La3Sn7 (space group Cmmm), (100) surface, 9.1 Å film by PW91 (remark: doubtful: it includes the strain energy of another functional's geometry) => specific surface energy 0.70 J/m²
VZn3 (space group Pm-3m), (111) surface, 6.5 Å film by LDA (VWN) (remark: doubtful: it includes the strain energy of another functional's geometry) => specific surface energy 2.16 J/m²
GeSi2C2Sn(11-20) slab (space group P3m1, no. 156), 3.5 Å slab by LDA => specific surface energy 0.92 J/m²
TiMgB4(11-20) slab (space group P6/mmm, no. 191), 4.5 Å slab by LDA => specific surface energy 3.71 J/m²
IrGe (space group Pnma), (010) surface, 7.1 Å film by LDA (remark: doubtful: it includes the strain energy of another functional's geometry) => specific surface energy 1.93 J/m²
Al6NiPt3(11-20) slab (space group P3m1, no. 156), 6.2 Å slab by PET-OMat-S (machine-learned potential) => specific surface energy 1.37 J/m²
CuCo2(110) slab (space group I4/mmm, no. 139), 7.2 Å slab by EAM (force field) => specific surface energy 1.90 J/m²
GaIn5N6(10-10) slab (space group P31m, no. 157), 10.4 Å slab by PBEsol => specific surface energy 1.48 J/m²
RhLaSi3(100) slab (space group I4mm, no. 107), 8.6 Å slab by PBE => specific surface energy 1.13 J/m²
RuNiGe2 (space group P21), (001) surface, 14.2 Å film by PBEsol => specific surface energy 2.19 J/m²
chalcopyrite zinc silicon arsenide(110) slab, 5.9 Å slab by PBE (remark: doubtful: it includes the strain energy of another functional's geometry) => specific surface energy 0.66 J/m²
SnAg2BaS4(001) slab (space group I222, no. 23), 12.5 Å slab by PBE => specific surface energy 0.22 J/m²
PtCo(001) slab (space group Pmma, no. 51), 4.6 Å slab by PBEsol => specific surface energy 2.05 J/m²
WTaSi4(010) slab (space group Cmmm, no. 65), 8.0 Å slab by PBE (remark: doubtful: it includes the strain energy of another functional's geometry) => specific surface energy 2.20 J/m²
TiZrHfN3(010) slab (space group Imm2, no. 44), 8.9 Å slab by PBEsol => specific surface energy 1.61 J/m²
BAlP2(11-20) slab (space group R3m, no. 160), 5.3 Å slab by PBEsol => specific surface energy 0.77 J/m²
Cu (copper) (space group Fm-3m, no. 225), (110) surface, 5.0 Å slab by LDA (VWN) (remark: doubtful: it includes the strain energy of another functional's geometry) => specific surface energy 2.12 J/m² [experiment: Cu (Fm-3m): mean surface energy 1.67 J/m² (near melting point)]
osbornite (titanium nitride), (001) surface, 12.7 Å slab by PBE => specific surface energy 1.22 J/m²
InGaZnO4 (space group R3m), (11-20) surface, 6.6 Å film by PET-OMat-S (machine-learned potential) => specific surface energy 0.95 J/m²
half-Heusler SnCuMg(110) slab, 4.4 Å slab by LDA (remark: doubtful: it includes the strain energy of another functional's geometry) => specific surface energy 0.98 J/m²
cubic double perovskite MoCaBa2O6(110) slab, 11.8 Å slab by PBEsol => specific surface energy 0.90 J/m²
PdCo(110) slab (space group Pmmm, no. 47), 6.4 Å slab by optB88-vdW (remark: doubtful: it includes the strain energy of another functional's geometry) => specific surface energy 1.83 J/m²
Sr2ZrTiO6 (space group I4/m), (100) surface, 11.4 Å film by MACE-MPA-0 (machine-learned potential) => specific surface energy 0.90 J/m²
CoRuSi2Sb2(11-20) slab (space group R3m, no. 160), 8.3 Å slab by SevenNet-l3i5 (machine-learned potential) => specific surface energy 0.93 J/m²
NaSb(001) slab (space group P21/c, no. 14), 5.5 Å slab by LDA (remark: doubtful: it includes the strain energy of another functional's geometry) => specific surface energy 0.30 J/m²
Ge3SSeTe(010) slab (space group Cm, no. 8), 6.0 Å slab by PBE => specific surface energy 0.27 J/m²
L12 Pt3V(111) slab, 9.0 Å slab by LDA (remark: doubtful: it includes the strain energy of another functional's geometry) => specific surface energy 2.20 J/m²
Ti (space group P6/mmm), (10-10) surface, 12.9 Å film by PET-OMat-S (machine-learned potential) => specific surface energy 1.96 J/m² [experiment: Ti (phase not stated): mean surface energy 1.7 J/m² (high temperature, printed temperature unit doubtful)]
InAg(100) slab (space group C2/m, no. 12), 9.6 Å slab by r²SCAN (remark: doubtful: the cells may differ in a second way, such as a distortion that only some of them made, so their differences needn't come from the stated change) => specific surface energy 0.60 J/m²
SnMg2SiN4(100) slab (space group I-4, no. 82), 9.4 Å slab by LDA (remark: doubtful: it includes the strain energy of another functional's geometry) => specific surface energy 3.09 J/m²
Zr2NC(11-20) slab (space group R-3m, no. 166), 8.2 Å slab by PBEsol => specific surface energy 3.18 J/m²
BeGePAs(11-20) slab (space group R3m, no. 160), 9.4 Å slab by PET-OMat-S (machine-learned potential) => specific surface energy 0.75 J/m²